Simulation summary

Compound & Symmetry & Theory & Minimum first-shell distance around S [Å] & Longest S–X distance (X = first-shell neighbor) [Å] \\
\hline
Ca4GeTe2S3 & C2 & HSE06 & 2.390 & 3.058 \\
Mg$_{4}$NiPtS$_{8}$ & C2/m & r²SCAN & 2.296 & 2.590 \\
MgCdHg$_{4}$S$_{6}$ & Cm & HSE06 & 2.456 & 2.576 \\
Hf$_{2}$NbS$_{5}$Te & Cm & r²SCAN+D3(BJ) & 2.481 & 2.544 \\
Sr6TeS4Se & C2/m & HSE06 & 2.974 & 3.134 \\
RbCr$_{5}$S$_{8}$ & C2/m & r²SCAN & 2.350 & 2.537 \\